First-principles data

[r²SCAN with HSE06 band edges] MgSe4Zn3 in #215, Sn-for-Zn substitution (Sn(Zn)), ordered phase of the alloy: zero phonon line (electron capture at charge +2) = 1.48 eV, relaxation energy (electron capture at charge +2) = 0.62 eV, mean phonon energy (electron capture at charge +2) = 25 meV, lower bound on the Huang Rhys factor (electron capture at charge +2) = 24.8, classical barrier to nonradiative capture (electron capture at charge +2) = 0.30 eV, emission width at 300 K (electron capture at charge +2) = 0.44 eV
[DD-RSH-CAM] Al2AsSb in #115, B-for-Sb substitution (B(Sb)), ordered phase of the alloy (remark: not converged with the cell's size; may be too deep): zero phonon line (electron capture at charge -1) = 0.84 eV, relaxation energy (electron capture at charge -1) = 0.33 eV, mean phonon energy (electron capture at charge -1) = 43 meV, lower bound on the Huang Rhys factor (electron capture at charge -1) = 7.6, classical barrier to nonradiative capture (electron capture at charge -1) = 0.20 eV, emission peak if radiative (electron capture at charge -1) = 0.51 eV
[r²SCAN with HSE06 band edges + a polaron self-interaction correction] Al7GaN8 in #8, Gd-for-Al substitution (Gd(Al)), ordered alloy, Wyckoff position 2a, coordinated by 4 N at an average distance of 1.90 Å: zero phonon line (electron capture at charge +1) = 4.74 eV, relaxation energy (electron capture at charge +1) = 0.65 eV, mean phonon energy (electron capture at charge +1) = 71 meV, lower bound on the Huang Rhys factor (electron capture at charge +1) = 9.1, classical barrier to nonradiative capture (electron capture at charge +1) = 6.45 eV, emission width at 300 K (electron capture at charge +1) = 0.54 eV
[DD-RSH-CAM] rhombohedral Bi2Se3, Fe-for-Bi substitution (Fe(Bi)) (remark: this method missed its lab check on levels): zero phonon line (electron capture at charge 0) = 0.57 eV, relaxation energy (electron capture at charge 0) = 0.31 eV, mean phonon energy (electron capture at charge 0) = 17 meV, lower bound on the Huang Rhys factor (electron capture at charge 0) = 18.0, classical barrier to nonradiative capture (electron capture at charge 0) = 0.05 eV
[HSE] BN in #216, K-for-B substitution (K(B)) (remark: not converged with the cell's size): zero phonon line (electron capture at charge -1) = 2.65 eV, relaxation energy (electron capture at charge -1) = 0.87 eV, mean phonon energy (electron capture at charge -1) = 99 meV, lower bound on the Huang Rhys factor (electron capture at charge -1) = 8.8, classical barrier to nonradiative capture (electron capture at charge -1) = 0.91 eV, emission peak if radiative (electron capture at charge -1) = 1.78 eV
[HSE] AlGa3P4 in #215, Zr-for-Ga substitution (Zr(Ga)), ordered phase of the alloy (remark: this method missed its lab check on levels): zero phonon line (hole capture at charge 0) = 1.40 eV, relaxation energy (hole capture at charge 0) = 0.11 eV, emission peak if radiative (hole capture at charge 0) = 1.30 eV, emission width at 300 K (hole capture at charge 0) = 0.17 eV
[DD-RSH-CAM] Al7BN8 in #8, Au-for-B substitution (Au(B)), ordered phase of the alloy: zero phonon line (electron capture at charge -1) = 3.12 eV, relaxation energy (electron capture at charge -1) = 0.71 eV, mean phonon energy (electron capture at charge -1) = 76 meV, lower bound on the Huang Rhys factor (electron capture at charge -1) = 9.4, classical barrier to nonradiative capture (electron capture at charge -1) = 2.05 eV, emission peak if radiative (electron capture at charge -1) = 2.41 eV
[r²SCAN+rVV10 with HSE06 band edges] MgSe2Zn in #115, Ni-for-Mg substitution (Ni(Mg)), ordered phase of the alloy (remark: this method missed its lab check on levels): zero phonon line (hole capture at charge -1) = 2.28 eV, relaxation energy (hole capture at charge -1) = 0.23 eV, mean phonon energy (hole capture at charge -1) = 25 meV, lower bound on the Huang Rhys factor (hole capture at charge -1) = 9.3, classical barrier to nonradiative capture (hole capture at charge -1) = 4.47 eV, emission width at 300 K (hole capture at charge -1) = 0.27 eV
[r²SCAN with HSE06 band edges] YAG (Y3Al5O12) in Ia-3d, Pd on Y's site: zero phonon line (electron capture at charge 0) = 3.60 eV, relaxation energy (electron capture at charge 0) = 1.17 eV, mean phonon energy (electron capture at charge 0) = 68 meV, lower bound on the Huang Rhys factor (electron capture at charge 0) = 17.1, classical barrier to nonradiative capture (electron capture at charge 0) = 1.26 eV, emission width at 300 K (electron capture at charge 0) = 0.72 eV
[r²SCAN with HSE06 band edges] HfO4Zr in #2, Pd at an interstitial site (Pd(i)), ordered phase of the alloy (remark: a lower state may be missing; a charge may not be stable): zero phonon line (hole capture at charge +1) = 2.99 eV, relaxation energy (hole capture at charge +1) = 1.17 eV, emission width at 300 K (hole capture at charge +1) = 0.68 eV
[r²SCAN with HSE06 band edges + a polaron self-interaction correction] Al8SbAs7 in F-43m, K on Al's site, an ordered alloy, on the 16e site with 4 As neighbours at a mean 2.48 Å: zero phonon line (electron capture at charge -1) = 0.33 eV, relaxation energy (electron capture at charge -1) = 0.20 eV, mean phonon energy (electron capture at charge -1) = 34 meV, lower bound on the Huang Rhys factor (electron capture at charge -1) = 5.9, classical barrier to nonradiative capture (electron capture at charge -1) = 0.02 eV
[DD-RSH-CAM] zinc-blende ZnS in F-43m, Pd on Zn's site: zero phonon line (hole capture at charge -1) = 2.08 eV, relaxation energy (hole capture at charge -1) = 0.35 eV, mean phonon energy (hole capture at charge -1) = 29 meV, lower bound on the Huang Rhys factor (hole capture at charge -1) = 12.1, classical barrier to nonradiative capture (hole capture at charge -1) = 2.19 eV, emission peak if radiative (hole capture at charge -1) = 1.74 eV
[HSE] ZrSiO4 in I41/amd, Fe on Si's site (remark: this method missed its lab check on levels): zero phonon line (electron capture at charge 0) = 4.64 eV, relaxation energy (electron capture at charge 0) = 1.43 eV, mean phonon energy (electron capture at charge 0) = 95 meV, lower bound on the Huang Rhys factor (electron capture at charge 0) = 15.1, classical barrier to nonradiative capture (electron capture at charge 0) = 1.81 eV, emission peak if radiative (electron capture at charge 0) = 3.21 eV
[HSE] hexagonal GeO2, Cd-for-Ge substitution (Cd(Ge)): zero phonon line (electron capture at charge 0) = 2.95 eV
[HSE] MgSe8Zn7 in #216, Zr-for-Zn substitution (Zr(Zn)), ordered-alloy cell, site 4b, Se coordination number 4, mean interatomic distance to these Se atoms 2.47 Å: zero phonon line (hole capture at charge +1) = 1.32 eV, relaxation energy (hole capture at charge +1) = 0.33 eV, mean phonon energy (hole capture at charge +1) = 25 meV, lower bound on the Huang Rhys factor (hole capture at charge +1) = 13.2, classical barrier to nonradiative capture (hole capture at charge +1) = 0.75 eV, emission peak if radiative (hole capture at charge +1) = 0.99 eV
[DD-RSH-CAM] sphalerite-type CdTe, P-for-Cd substitution (P(Cd)) (remark: a lower state may be missing): zero phonon line (hole capture at charge 0) = 1.34 eV, relaxation energy (hole capture at charge 0) = 0.86 eV, mean phonon energy (hole capture at charge 0) = 16 meV, lower bound on the Huang Rhys factor (hole capture at charge 0) = 54.5, classical barrier to nonradiative capture (hole capture at charge 0) = 0.07 eV
[DD-RSH-CAM] Al3As4In in #215, Ca-for-Al substitution (Ca(Al)), ordered phase of the alloy (remark: not converged with the cell's size; this method missed its lab check on levels): zero phonon line (electron capture at charge 0) = 1.94 eV, relaxation energy (electron capture at charge 0) = 0.25 eV, mean phonon energy (electron capture at charge 0) = 25 meV, lower bound on the Huang Rhys factor (electron capture at charge 0) = 10.2, classical barrier to nonradiative capture (electron capture at charge 0) = 2.84 eV, emission peak if radiative (electron capture at charge 0) = 1.69 eV
[HSE] Al3GaP4 in #215, Ir-for-Al substitution (Ir(Al)), ordered phase of the alloy: zero phonon line (electron capture at charge +1) = 1.42 eV, relaxation energy (electron capture at charge +1) = 0.19 eV, mean phonon energy (electron capture at charge +1) = 36 meV, lower bound on the Huang Rhys factor (electron capture at charge +1) = 5.1, classical barrier to nonradiative capture (electron capture at charge +1) = 2.05 eV, emission peak if radiative (electron capture at charge +1) = 1.23 eV
[HSE] 1T-HfS2 in P-3m1, Re on Hf's site: zero phonon line (hole capture at charge -1) = 1.56 eV, relaxation energy (hole capture at charge -1) = 0.38 eV, mean phonon energy (hole capture at charge -1) = 27 meV, lower bound on the Huang Rhys factor (hole capture at charge -1) = 14.4, classical barrier to nonradiative capture (hole capture at charge -1) = 0.91 eV, emission peak if radiative (hole capture at charge -1) = 1.18 eV
[HSE] 2H-MoSe2 in P63/mmc, interstitial Co (remark: a lower state may be missing; a charge may not be stable; this method missed its lab check on levels): zero phonon line (hole capture at charge 0) = 1.10 eV, relaxation energy (hole capture at charge 0) = 0.11 eV, mean phonon energy (hole capture at charge 0) = 25 meV, lower bound on the Huang Rhys factor (hole capture at charge 0) = 4.3, classical barrier to nonradiative capture (hole capture at charge 0) = 2.24 eV, emission peak if radiative (hole capture at charge 0) = 0.99 eV
[r²SCAN with HSE06 band edges + a polaron self-interaction correction] cubic O3Sc2, Be-for-Sc substitution (Be(Sc)), 24d Wyckoff site with 6 oxygen neighbors, average site–O distance 2.12 Å (remark: a charge may not be stable; this method missed its lab check on levels): zero phonon line (electron capture at charge 0) = 4.24 eV, relaxation energy (electron capture at charge 0) = 1.07 eV, mean phonon energy (electron capture at charge 0) = 62 meV, lower bound on the Huang Rhys factor (electron capture at charge 0) = 17.4, classical barrier to nonradiative capture (electron capture at charge 0) = 2.33 eV, emission width at 300 K (electron capture at charge 0) = 0.66 eV
[r²SCAN with HSE06 band edges] rhombohedral perovskite AlLaO3, F at an interstitial site (F(i)) (remark: a lower state may be missing): zero phonon line (electron capture at charge 0) = 3.30 eV, relaxation energy (electron capture at charge 0) = 1.96 eV, mean phonon energy (electron capture at charge 0) = 63 meV, lower bound on the Huang Rhys factor (electron capture at charge 0) = 31.2, classical barrier to nonradiative capture (electron capture at charge 0) = 0.23 eV, emission width at 300 K (electron capture at charge 0) = 0.90 eV
[DD-RSH-CAM] 3R-MoS2, Ru-for-Mo substitution (Ru(Mo)): zero phonon line (electron capture at charge +1) = 1.00 eV, relaxation energy (electron capture at charge +1) = 0.21 eV, mean phonon energy (electron capture at charge +1) = 23 meV, lower bound on the Huang Rhys factor (electron capture at charge +1) = 9.1, classical barrier to nonradiative capture (electron capture at charge +1) = 0.73 eV, emission peak if radiative (electron capture at charge +1) = 0.79 eV